{"compound": "reaction Ru(EtCp)(dmpd)* → Ru(CH3C(CH)CHC(CH2)CH3)(EtCp)* + H* on Ru(0001) precovered with 5.0 O per nm²", "system": "1.59 nm² cell, dmpd: 2,4-dimethylpentadienyl", "method": "harmonic transition-state theory on optB88-vdW//rev-vdW-DF2", "remark": "the same calculation in rev-vdW-DF2 missed its lab check on clean surfaces' barriers; may be too fast, as any rise to the separated fragments isn't counted", "lg(k_fwd/s⁻¹) at 200 °C": 5.9, "lg(k_fwd/s⁻¹) at 300 °C": 7.1, "lg(k_fwd/s⁻¹) at 400 °C": 8.0}
{"compound": "the reaction cyclo[C(CH3)CH2CH2CH2CH]* → cyclo[C(CH3)CH2CH2CHCH]* + H* on Al/Sc-terminated Al3Sc(111)", "method": "harmonic transition-state theory on RPBE//rev-vdW-DF2", "remark": "the reactant is unbound in this method, so this means little", "lg(k_fwd/s⁻¹) at 200 °C": 1.9, "lg(k_fwd/s⁻¹) at 300 °C": 3.6, "lg(k_fwd/s⁻¹) at 400 °C": 4.9}
{"compound": "ring opening of adsorbed cyclo[CCCH(O)CHCH] to CCHCHCH(C)O* on Ir(211)", "method": "harmonic transition-state theory on rev-vdW-DF2", "remark": "this method missed its lab check on barriers", "lg(k_fwd/s⁻¹) at 200 °C": 4.8, "lg(k_fwd/s⁻¹) at 300 °C": 6.3, "lg(k_fwd/s⁻¹) at 400 °C": 7.3, "log10(k_rev/s⁻¹) at 300 °C": 0.5}
{"compound": "surface reaction SiBr3_ads → SiBr2_ads + Br_ads on C54-type TiSi2(131) terminated by both Si and Ti atoms (axis convention a < b < c)", "method": "harmonic transition-state theory on RPBE//rev-vdW-DF2", "remark": "a reactant or product has no intact minimum; further bonds break past the saddle", "lg(k_fwd/s⁻¹) at 200 °C": 12.1, "lg(k_fwd/s⁻¹) at 300 °C": 12.2, "lg(k_fwd/s⁻¹) at 400 °C": 12.3}
{"compound": "the reaction cyclo[CH(SiH3)CHCHCHCH]* → (Cp)* + SiH3* on Si-terminated Mo3Si(110)", "method": "harmonic transition-state theory on RPBE//rev-vdW-DF2", "lg(k_fwd/s⁻¹) at 200 °C": 10.3, "lg(k_fwd/s⁻¹) at 300 °C": 10.9, "lg(k_fwd/s⁻¹) at 400 °C": 11.4, "log10 k_b (s⁻¹ per site, unit coverages) at 300 °C": 8.8, "log₁₀ of the surface reaction probability per collision from the gas phase at 300 °C": -2.8}
{"compound": "MoO(CH3)* → MoO* + CH3* on Mo(110)", "method": "harmonic transition-state theory on r2SCAN+rVV10//rev-vdW-DF2", "remark": "the same calculation in rev-vdW-DF2 missed its lab check on barriers", "lg(k_fwd/s⁻¹) at 200 °C": 8.8, "lg(k_fwd/s⁻¹) at 300 °C": 9.5, "lg(k_fwd/s⁻¹) at 400 °C": 9.9, "log10 k_b (s⁻¹ per site, unit coverages) at 300 °C": 9.7}
{"compound": "elementary step Mo(NH)F6* → MoF6* + NH* on the Mo/N termination of β-Mo2N(001)", "method": "harmonic transition-state theory on rev-vdW-DF2", "remark": "this method missed its lab check on barriers", "lg(k_fwd/s⁻¹) at 200 °C": 8.1, "lg(k_fwd/s⁻¹) at 300 °C": 8.7, "lg(k_fwd/s⁻¹) at 400 °C": 9.2, "log10 k_b (s⁻¹ per site, unit coverages) at 300 °C": -1.1}
{"compound": "reaction Rh(cod)(Cp)* + O* → Rh(cyclo[CCHCHCHCH])(cod)* + OH* on Rh(111) precovered with 5.1 O per nm²", "system": "1.57 nm² cell, cod: 1,5-cyclooctadiene", "method": "harmonic transition-state theory on RPBE//rev-vdW-DF2", "remark": "the barrier may be too high, as the path starts above the reactants' lowest state; a lower path, on which other bonds change too, may exist; may be too fast, as any rise to the separated fragments isn't counted", "log10 of the forward rate constant in s⁻¹ at 200 °C, per site at unit coverages": 1.6, "log10 of the forward rate constant in s⁻¹ at 300 °C, per site at unit coverages": 3.5, "log10 of the forward rate constant in s⁻¹ at 400 °C, per site at unit coverages": 4.9}
{"compound": "HCO(a) → CH(a) + O(a) on the Al-terminated (100) face of RuAl", "method": "harmonic transition-state theory on optB88-vdW//rev-vdW-DF2", "remark": "the same calculation in rev-vdW-DF2 missed its lab check on barriers", "lg(k_fwd/s⁻¹) at 200 °C": 9.3, "lg(k_fwd/s⁻¹) at 300 °C": 10.0, "lg(k_fwd/s⁻¹) at 400 °C": 10.5, "log10 k_b (s⁻¹ per site, unit coverages) at 300 °C": 4.2}
{"compound": "reaction Rh(acac)2* + H* → Rh(acac)* + Hacac* on Si-terminated MnP-type RhSi(011) (axes b < a < c)", "system": "Hacac: acetylacetone (enol), acac: acetylacetonate", "method": "harmonic transition-state theory on RPBE//rev-vdW-DF2", "log10 of the forward rate constant in s⁻¹ at 200 °C, per site at unit coverages": -1.9, "log10 of the forward rate constant in s⁻¹ at 300 °C, per site at unit coverages": 0.7, "log10 of the forward rate constant in s⁻¹ at 400 °C, per site at unit coverages": 2.5, "log10 k_b (s⁻¹ per site, unit coverages) at 300 °C": 2.6}
{"compound": "the reaction SiHN(C(CH3)(NCH(CH3)2))(CH(CH3)2)* → SiN(C(CH3)(NCH(CH3)2))(CH(CH3)2)* + H* on Cu(111)", "method": "harmonic transition-state theory on optB88-vdW//rev-vdW-DF2", "remark": "the same calculation in rev-vdW-DF2 missed its lab check on barriers", "lg(k_fwd/s⁻¹) at 200 °C": 10.1, "lg(k_fwd/s⁻¹) at 300 °C": 10.7, "lg(k_fwd/s⁻¹) at 400 °C": 11.1, "log10 k_b (s⁻¹ per site, unit coverages) at 300 °C": 9.3}
{"compound": "the reaction CH3C(CH2)C(CH3)CH3* → dmbd* + H* on Ru/Si-terminated CsCl-type RuSi(110)", "system": "dmbd: 2,3-dimethylbutadiene", "method": "harmonic transition-state theory on RPBE//rev-vdW-DF2", "lg(k_fwd/s⁻¹) at 200 °C": 7.8, "lg(k_fwd/s⁻¹) at 300 °C": 8.8, "lg(k_fwd/s⁻¹) at 400 °C": 9.5, "log10 k_b (s⁻¹ per site, unit coverages) at 300 °C": 9.2}